Task: estimate the r2SCAN+rVV10 result for a Ta atom (in F4Ta; bonded to 4 F, and to 3 O of the surface) of reacted TaF5 (split into F4Ta (on Hf and O) and F (on Hf)) on clean m-HfO2(-111) (θ = 0.76 nm⁻²) (remark: other products may be lower).
Answer: smallest bond length d(Ta–F) 1.85 Å, distance from Ta to its farthest bonded F neighbor 2.13 Å, length of the shortest bond from tantalum to surface oxygen 1.91 Å, d_max(Ta–O_surf) 2.54 Å and height h above the top non-H atom of the adsorbate-free slab 1.1 Å

Task: estimate the r2SCAN+rVV10 result for a Ta atom (bonded to 5 F, and to Mo of the surface) of intact adsorbed TaF5 on clean Mo(110) surface (θ = 0.89 nm⁻²) (remark: partly dissociated, with a bond stretched by over 18%).
Answer: smallest bond length d(Ta–F) 1.87 Å, distance from Ta to its farthest bonded F neighbor 2.26 Å, r(Ta_ads–Mo_surf) 2.58 Å and height h above the top non-H atom of the adsorbate-free slab 2.3 Å